First-principles data

PbSe2O5 in P21/c / r2SCAN + spin-orbit coupling / energy separation of the spin-split valence bands: 0.00 meV / valence-band linear Rashba/Dresselhaus spin-splitting coefficient: 0.00 eV Å / energy separation of the spin-split conduction bands: 0.00 meV / conduction band spin splitting parameter αc: 0.00 eV Å
GaMg2AgTe4 in I-42m / r2SCAN+rVV10 / elastic constant C11: 55.4 GPa / elastic constant C12: 37.0 GPa / elastic constant C13: 37.1 GPa / elastic constant C33: 53.6 GPa / elastic constant C44: 19.7 GPa / elastic constant C66: 21.1 GPa
VBaSe3 in Cmc21 / r2SCAN+rVV10 / magnitude of the V quadrupole coupling constant: 6.86 MHz / maximum vanadium nuclear quadrupole resonance (NQR) frequency: 1.43 MHz
IrRhBaGe2 in I-4m2 / DFT (r2SCAN) / CIELAB lightness L*: 72 / a* value: 5 / CIELAB b* (+ yellow, − blue): 2 / C*ab: 5
ZnGeSe2 in P3m1 / r2SCAN+rVV10 / band gap pressure coefficient: -10.8 meV/GPa / calculated V(dE_g/dV): 0.55 eV / calculated change in the smallest direct energy gap per unit volumetric strain: 1.54 eV / bulk modulus B: 51.2 GPa
Pd2CaAs2 in I4/mmm / DFT (r2SCAN) / g(EF): 0.35 per eV per atom
GaInTa4C2 in P-6m2 / DFT (r2SCAN) / volume per atom: 15 A^3/atom
C13H12ClCuN9S in Cmc21 / r2SCAN+rVV10 / opposite-spin valence band edge below the VBM: 0.10 eV / energy of the other spin channel's band edge above the conduction band minimum: 1.48 eV
Ba2In3Sn in Pmm2 / DFT (r2SCAN) / calculated band gap: 0.0 eV
InNiDy in P-62m / DFT (r2SCAN) / 5p-projected electron count per In site in the occupied bands: 2.3 / DOS-weighted average of E − EF over occupied In 5p states: -2.49 eV
Fe2Y2B2CN in P4mm / DFT (r2SCAN) / magnetization M: 0.0 μ_B/atom
Bi3SbS6 in P21/m / r2SCAN + spin-orbit coupling / energy separation of the spin-split valence bands: 0.00 meV / valence-band linear Rashba/Dresselhaus spin-splitting coefficient: 0.00 eV Å / energy separation of the spin-split conduction bands: 0.00 meV / conduction band spin splitting parameter αc: 0.00 eV Å
La2TlGe2 in P4/mbm / DFT (r2SCAN) / bulk resistivity times mean free path along the axis where the product is largest: 44.2 ×10⁻¹⁶ Ω m²
MnCdTlCl5 in C2/c / hybrid DFT (HSE06) / max abs(m) in Mn atomic spheres: 4.34 μB
EuNaSiO4 in Pnma / DFT (r2SCAN) / 5d-projected electron count per Eu site in the occupied bands: 1.1 / europium 5d band centre (filled states only, valence band top at zero): -3.07 eV / 4f-projected electron count per Eu site in the occupied bands: 6.2 / europium 4f band centre (filled states only, valence band top at zero): -0.95 eV / 3p-projected electron count per Si site in the occupied bands: 0.9 / silicon 3p band centre (filled states only, valence band top at zero): -4.03 eV
Au3Pd4Ti2 in C2/m / DFT (r2SCAN) / incompressibility: 182 GPa